First-principles data

Task: estimate the r2SCAN meta-GGA result for P on Si's site next to a vacancy of Si in beta-Si3N4 in P63/m (remark: P_Si–v_Si(-5) may not be converged; P_Si–v_Si can rearrange into a lower defect; v_Si(-4) may not be converged; v_Si can rearrange into a lower defect).
Answer: complex binding energy (P$_{Si}$[−1] + Vac$_{Si}$[−4] ⇌ (P$_{Si}$-Vac$_{Si}$)[−5], positive means attraction) -0.57 eV

Task: estimate the r2SCAN meta-GGA result for the (101) face of tetragonal spinel copper manganite (Mn-terminated, with Cu beneath).
Answer: electron work function 3.36 eV

Task: estimate the HSE06 hybrid DFT result for Tm on Sr's site in K2SrP4O12 in I-4 (remark: further charges may be stable; 4f levels left out).
Answer: donor level (0/+1) above E$_{v}$ 6.94 eV and donor level (0/+1) below E$_{c}$ 0.70 eV

Task: estimate the r²SCAN with HSE06 band edges result for P on the Si site (PSi) in AgCuHgSiS$_{4}$ in I$\bar{4}$, no. 82 (in the growth that favours it most).
Answer: E$_{f}$(q = +1, E$_{F}$ = E$_{VBM}$) -0.48 eV and E$_{f}$(q = 0, E$_{F}$ = E$_{VBM}$) 0.96 eV

Task: estimate the r²SCAN with HSE06 band edges result for B on the Al site (BAl) in sapphire (aluminum oxide).
Answer: number of unpaired electrons in the +1 charge state 1, number of unpaired electrons in the 0 charge state 0.00, number of unpaired electrons in the -1 charge state 1 and number of unpaired electrons in the -2 charge state 0.00

Q: What does r2SCAN meta-GGA give for the (10$\bar{1}$0) face of β′-Mg$_{9}$Si$_{5}$ (terminated by 2 Mg, with Mg$_{3}$Si$_{3}$ beneath)?
A: The electron work function is 3.73 eV.

Task: estimate the r²SCAN with HSE06 band edges result for interstitial Mg in Bi2MgO4 in C2/m (remark: further charges may be stable).
Answer: photoluminescence linewidth at 300 K for recombination of a valence-band hole with the defect in charge state +1 0.47 eV

Q: What does r2SCAN meta-GGA give for the (211) face of Sc$_{2}$Co in I4/mcm, no. 140 (Co-terminated, with Sc beneath)?
A: The surface energy per unit area is 1.15 J m-2.